DFT results

| crystal | space group | case | method | remark | result |
|---|---|---|---|---|---|
| anti-rutile dititanium nitride | - | - | rSCAN | - | mean density of states in a window of roughly ±0.2 eV centred on E_F 0.460 states/eV per atom |
| Cu2HgS2Se2Sn | P1 | under an applied pressure of 4 GPa | DFT-r2SCAN | - | longest Sn bond length in the first coordination shell 2.553 Å; (V − V_0)/V_0 -5.349 % |
| KNi2Se2 | I4/mmm | - | DFT-r2SCAN | - | formation energy -0.59 eV per atom |
| MoPtSe3Te | Pm | - | SOGGA11 | doubtful: it includes the strain energy of another functional's geometry | formation energy -0.05 eV per atom |
| Ni2O6TaY | R3 | - | TASK | doubtful | effective mass of electrons 3.82 m_e |
| C8H6S2 | P2_1/c | +3.6% shear deformation between [001] and [010] | rVV10 | without LO-TO splitting | highest phonon wavenumber at q = 0 (without LO–TO splitting) 3166 cm^-1 |
| SSe4TeW3 | Cm | under an applied pressure of 1 GPa | PET-MAD-S 1.6+D3(BJ) (machine-learned potential) | - | atomic volume 20.4 A^3/atom |
| ordered Ba0.5Sr0.5FeO3 | P4/mmm | +2.25% shear deformation between [001] and [100] | DFT-HSE06 | - | max. atomic spin moment m_s 3.736 μB |
| B2Sb4N3P3 | P3m1 | - | PET-OMat-S (machine-learned potential) | doubtful: it includes the strain energy of another functional's geometry | formation energy 0.54 eV per atom |
| ordered Mg0.4Cd0.2Zn0.4O | I-4m2 | - | PBEsol+U | - | calculated direct band gap 1.389 eV |
| Hg7S2Se2Te3 | R3m | - | DFT-r2SCAN | - | formation energy -0.18 eV per atom |
| As2La4SbTe | P2/m | - | HSE12 | - | lowest ω_opt(Γ) (< 0 if imaginary) 70.34 cm^-1 |
| D03 Fe3Ge | - | - | WC | - | formation energy -0.14 eV per atom |
| CGeLaZn2 | Cmcm | +1.6% (001) biaxial strain | DFT-PBEsol | - | mean density of states in a window of roughly ±0.2 eV centred on E_F 0.406 states/eV per atom; strain energy 3.968 meV/atom; direction-averaged in-plane stress σ_ip (positive for tension) 2.327 GPa |
| ReTa8 | I4/mmm | - | DFT-r2SCAN | - | mean density of states in a window of roughly ±0.2 eV centred on E_F 0.996 states/eV per atom; G_VRH 83.08 GPa; polycrystalline Young's modulus (Hill) 221.2 GPa; C11 328.5 GPa; C12 165.7 GPa; C13 160.2 GPa |
| AgAuK2S2 | P-6m2 | - | MACE-MPA-0 (machine-learned potential) | doubtful: the cell is unstable against strain in DFT | compression modulus 34 GPa |